Simulation summary

crystal, symmetry, case, method, remark, net magnetization [μB per atom]
orthorhombic Cu2CoSnSe4, Fmm2, +3% axial strain in the [001] direction, DFT-PBEsol, -, 0.00
trigonal Hf3NbFe8, P3m1, +1.6% axial strain in the [0001] direction, DFT-PBE, -, 0.99
monoclinic CrBr2, C2/m, under 6 GPa, rVV10, not the ground state, 1.33
trigonal BaCr2Si2O8, P-3m1, -, DFT-r2SCAN, -, 0.00